First-principles data

1. Al–0.3% Mn with a grain size of 200 nm and Σ5(310) grain boundaries: VASP (PBEsol) with Borisov's relation solute content of the grain interiors 0.292 at%, energy of segregation -0.224 eV, log10 lifetime (h) -2.03
2. Cu–0.39% Zr with a grain size of 30 nm and Σ5(310) grain boundaries: VASP (PBEsol) with Borisov's relation solute content of the grain interiors 0.014 at%, energy of segregation -1.75 eV
3. Cu(0.12% Ta) alloy with 200 nm grains separated by Σ5(100) twist boundaries: our DFT code (PBE) with saddles solute content of the grain interiors 0.086 at%, energy of segregation -0.570 eV, log10 lifetime (h) 4.12
4. Cu–0.185% In with a grain size of 57 nm and Σ5(310) grain boundaries: PBE segregation energy in McLean's isotherm solute content of the grain interiors 0.000 at%
5. Cu–0.105% B with a grain size of 120 nm and Σ5(310) grain boundaries: VASP (PBEsol) with Borisov's relation solute content of the grain interiors 0.011 at%, energy of segregation -1.49 eV
6. Cu–0.14% Zr with a grain size of 120 nm and Σ5(310) grain boundaries: PBE segregation energy in McLean's isotherm solute content of the grain interiors 0.044 at%
7. Cu–0.3% In with a grain size of 80 nm and Σ5(310) grain boundaries: PBE segregation energy in McLean's isotherm solute content of the grain interiors 0.157 at%
8. Cu(0.18% Nb) alloy with 200 nm grains separated by Σ5(100) twist boundaries: PBE segregation energy in McLean's isotherm solute content of the grain interiors 0.144 at%